Simulation summary

1. HfSe4Zr (P-4m2, #115): LDA (VWN) (remark: doubtful: the gap is so narrow that the bands may be crossed or inverted) calculated VBM–CBM gap 0.1 eV
2. MgO4SiZn (Imma, #74), -1.2% [001] uniaxial strain: GGA-PBEsol average volume per atom 10 A^3/atom
3. As2Ga5N4Sb (P3m1, #156), lattice fixed to that of Ga5AlN4As2: r²SCAN calculated VBM–CBM gap 0.0 eV
4. LaLiMgP2 (Pmmm, #47): GGA-PBE density of states N(E) averaged over approximately EF ± 0.2 eV 0.311 states/eV per atom